Computed values

At the HSE06 + transition-state theory with r2SCAN prefactors level, H interstitial in 1:3:2 (In:Ga:Zn) amorphous In-Ga-Zn oxide (168-atom cell, configuration 1) (remark: a learned potential made the glass; the activation energy is too high, to judge by measurements) shows a log10 of the defect's diffusivity in cm²/s (at 100 °C, Fermi level at the conduction band minimum, with trapping at charge -1) of -19.8, a log10 of the defect's diffusivity in cm²/s (at 200 °C, Fermi level at the conduction band minimum, with trapping at charge -1) of -15.8, a log10 of the defect's diffusivity in cm²/s (at 300 °C, Fermi level at the conduction band minimum, with trapping at charge -1) of -13.2 and a log10 of the defect's diffusivity in cm²/s (at 400 °C, Fermi level at the conduction band minimum, with trapping at charge -1) of -11.4.

According to HISS + transition-state theory with r2SCAN prefactors, vacant O site in amorphous In–Zn oxide (In:Zn = 1:1) (162-atom cell, configuration 1) (remark: a learned potential made the glass; not checked against measurements; corrected for the glass's own relaxation) has a log10 of the defect's diffusivity in cm²/s (at 100 °C, Fermi level at the conduction band minimum, with trapping at charge 0) of -18.5, a log10 of the defect's diffusivity in cm²/s (at 200 °C, Fermi level at the conduction band minimum, with trapping at charge 0) of -14.7, a log10 of the defect's diffusivity in cm²/s (at 300 °C, Fermi level at the conduction band minimum, with trapping at charge 0) of -12.3 and a log10 of the defect's diffusivity in cm²/s (at 400 °C, Fermi level at the conduction band minimum, with trapping at charge 0) of -10.6.

At the HSE06 + transition-state theory with r2SCAN prefactors level, interstitial H in amorphous In-Ga-Zn oxide (In:Ga:Zn = 5:1:6) (162-atom sample no. 6) (remark: a learned potential made the glass; the activation energy is too high, to judge by measurements) shows a log10 of the defect's diffusivity in cm²/s (charge +1, at 100 °C) of -15.7, a log10 of the defect's diffusivity in cm²/s (charge +1, at 200 °C) of -12.6, a log10 of the defect's diffusivity in cm²/s (charge +1, at 300 °C) of -10.6 and a log10 of the defect's diffusivity in cm²/s (charge +1, at 400 °C) of -9.2.

According to HSE06 (relaxed in HSE06) + transition-state theory with r2SCAN prefactors, vacant O site in amorphous In–Ga oxide (In:Ga = 1:2) (180-atom cell, configuration 4) (remark: a learned potential made the glass; not checked against measurements; corrected for the glass's own relaxation) has a log10 of the defect's diffusivity in cm²/s (charge +2, at 100 °C) of -17.9, a log10 of the defect's diffusivity in cm²/s (charge +2, at 200 °C) of -14.4, a log10 of the defect's diffusivity in cm²/s (charge +2, at 300 °C) of -12.2 and a log10 of the defect's diffusivity in cm²/s (charge +2, at 400 °C) of -10.6.

At the r2SCAN + transition-state theory level, H interstitial in 4:1:1 (In:Ga:Zn) amorphous In-Ga-Zn oxide (174-atom cell, configuration 7) (remark: a learned potential made the glass; the activation energy is too high, to judge by measurements; corrected for the glass's own relaxation) shows a log10 of the defect's diffusivity in cm²/s (charge +1, at 100 °C) of -15.5, a log10 of the defect's diffusivity in cm²/s (charge +1, at 200 °C) of -12.6, a log10 of the defect's diffusivity in cm²/s (charge +1, at 300 °C) of -10.8 and a log10 of the defect's diffusivity in cm²/s (charge +1, at 400 °C) of -9.5.

At the HSE06 + transition-state theory with r2SCAN prefactors level, interstitial H in a-InGaZnO4 at a reduced density of 5.53 g/cm³ (168-atom cell, configuration 5) (remark: a learned potential made the glass; the activation energy is too high, to judge by measurements) shows a log10 of the defect's diffusivity in cm²/s (charge +1, at 100 °C) of -21.4, a log10 of the defect's diffusivity in cm²/s (charge +1, at 200 °C) of -17.2, a log10 of the defect's diffusivity in cm²/s (charge +1, at 300 °C) of -14.5 and a log10 of the defect's diffusivity in cm²/s (charge +1, at 400 °C) of -12.6.

According to HISS + transition-state theory with r2SCAN prefactors, vacant O site in amorphous Ga–Zn oxide (Ga:Zn = 1:1) (162-atom cell, configuration 5) (remark: a learned potential made the glass; not checked against measurements; the highest saddle's energy is only estimated; a lower path may be missing) has a log10 of the defect's diffusivity in cm²/s (charge +2, at 100 °C) of -23.8, a log10 of the defect's diffusivity in cm²/s (charge +2, at 200 °C) of -18.6, a log10 of the defect's diffusivity in cm²/s (charge +2, at 300 °C) of -15.4 and a log10 of the defect's diffusivity in cm²/s (charge +2, at 400 °C) of -13.4.

According to HSE06 + transition-state theory with r2SCAN prefactors, H interstitial in 10:1:1 (In:Ga:Zn) amorphous In-Ga-Zn oxide (177-atom cell, configuration 6) (remark: a learned potential made the glass; the activation energy is too high, to judge by measurements) has a log10 of the defect's diffusivity in cm²/s (charge +1, at 100 °C) of -17.7, a log10 of the defect's diffusivity in cm²/s (charge +1, at 200 °C) of -14.2, a log10 of the defect's diffusivity in cm²/s (charge +1, at 300 °C) of -11.9 and a log10 of the defect's diffusivity in cm²/s (charge +1, at 400 °C) of -10.4.

At the DD-PBE0 + transition-state theory with r2SCAN prefactors level, O-vacancy defect in a-In-Ga-Zn-O of metal composition In:Ga:Zn = 2:1:1 (atomic) (171-atom cell, configuration 6) (remark: a learned potential made the glass; not checked against measurements) shows a log10 of the defect's diffusivity in cm²/s (charge +2, at 100 °C) of -17.5, a log10 of the defect's diffusivity in cm²/s (charge +2, at 200 °C) of -14.4, a log10 of the defect's diffusivity in cm²/s (charge +2, at 300 °C) of -12.3 and a log10 of the defect's diffusivity in cm²/s (charge +2, at 400 °C) of -10.9.

According to r2SCAN + transition-state theory, vacant O site in amorphous In–Ga oxide (In:Ga = 2:1) (mean over samples) (remark: a learned potential made the glass; not checked against measurements) has a log10 of the defect's diffusivity in cm²/s (at 100 °C, Fermi level at the conduction band minimum, with trapping at charge 0) of -18.1, a log10 of the defect's diffusivity in cm²/s (at 200 °C, Fermi level at the conduction band minimum, with trapping at charge 0) of -14.5, a log10 of the defect's diffusivity in cm²/s (at 300 °C, Fermi level at the conduction band minimum, with trapping at charge 0) of -12.2 and a log10 of the defect's diffusivity in cm²/s (at 400 °C, Fermi level at the conduction band minimum, with trapping at charge 0) of -10.6.

At the DD-PBE0 + transition-state theory with r2SCAN prefactors level, H interstitial in 2:1:3 (In:Ga:Zn) amorphous In-Ga-Zn oxide (162-atom cell, configuration 4) (remark: a learned potential made the glass; the activation energy is too high, to judge by measurements; the highest saddle's energy is only estimated) shows a log10 of the defect's diffusivity in cm²/s (charge +1, at 100 °C) of -18.0, a log10 of the defect's diffusivity in cm²/s (charge +1, at 200 °C) of -14.4, a log10 of the defect's diffusivity in cm²/s (charge +1, at 300 °C) of -12.1 and a log10 of the defect's diffusivity in cm²/s (charge +1, at 400 °C) of -10.6.

According to HISS + transition-state theory with r2SCAN prefactors, amorphous indium gallium oxide (In:Ga = 1:1 in atomic ratio) with interstitial hydrogen (180-atom cell, configuration 6) (remark: a learned potential made the glass; the activation energy is too high, to judge by measurements) has a log10 of the defect's diffusivity in cm²/s (charge +1, at 100 °C) of -21.6, a log10 of the defect's diffusivity in cm²/s (charge +1, at 200 °C) of -17.3, a log10 of the defect's diffusivity in cm²/s (charge +1, at 300 °C) of -14.6 and a log10 of the defect's diffusivity in cm²/s (charge +1, at 400 °C) of -12.6.

At the DD-PBE0 + transition-state theory with r2SCAN prefactors level, H interstitial in 1:1:4 (In:Ga:Zn) amorphous In-Ga-Zn oxide (mean over samples) (remark: a learned potential made the glass; the activation energy is too high, to judge by measurements) shows a log10 of the defect's diffusivity in cm²/s (charge +1, at 100 °C) of -17.2, a log10 of the defect's diffusivity in cm²/s (charge +1, at 200 °C) of -13.7, a log10 of the defect's diffusivity in cm²/s (charge +1, at 300 °C) of -11.5 and a log10 of the defect's diffusivity in cm²/s (charge +1, at 400 °C) of -10.0.

According to DD-PBE0 + transition-state theory with r2SCAN prefactors, amorphous indium zinc oxide (In:Zn = 2:1 in atomic ratio) with interstitial hydrogen (168-atom cell, configuration 7) (remark: a learned potential made the glass; the activation energy is too high, to judge by measurements) has a log10 of the defect's diffusivity in cm²/s (charge +1, at 100 °C) of -18.1, a log10 of the defect's diffusivity in cm²/s (charge +1, at 200 °C) of -14.7, a log10 of the defect's diffusivity in cm²/s (charge +1, at 300 °C) of -12.4 and a log10 of the defect's diffusivity in cm²/s (charge +1, at 400 °C) of -10.8.

According to HSE06 (relaxed in HSE06) + transition-state theory with r2SCAN prefactors, O-vacancy defect in a-In-Ga-Zn-O of metal composition In:Ga:Zn = 3:2:1 (atomic) (174-atom cell, configuration 3) (remark: a learned potential made the glass; not checked against measurements; corrected for the glass's own relaxation) has a log10 of the defect's diffusivity in cm²/s (charge +2, at 100 °C) of -17.5, a log10 of the defect's diffusivity in cm²/s (charge +2, at 200 °C) of -14.3, a log10 of the defect's diffusivity in cm²/s (charge +2, at 300 °C) of -12.2 and a log10 of the defect's diffusivity in cm²/s (charge +2, at 400 °C) of -10.7.

According to HSE06 + transition-state theory with r2SCAN prefactors, O-vacancy defect in a-In-Ga-Zn-O of metal composition In:Ga:Zn = 1:2:1 (atomic) (171-atom cell, configuration 2) (remark: a learned potential made the glass; not checked against measurements; corrected for the glass's own relaxation) has a log10 of the defect's diffusivity in cm²/s (at 100 °C, Fermi level at the conduction band minimum, with trapping at charge 0) of -18.8, a log10 of the defect's diffusivity in cm²/s (at 200 °C, Fermi level at the conduction band minimum, with trapping at charge 0) of -15.3, a log10 of the defect's diffusivity in cm²/s (at 300 °C, Fermi level at the conduction band minimum, with trapping at charge 0) of -13.2 and a log10 of the defect's diffusivity in cm²/s (at 400 °C, Fermi level at the conduction band minimum, with trapping at charge 0) of -11.7.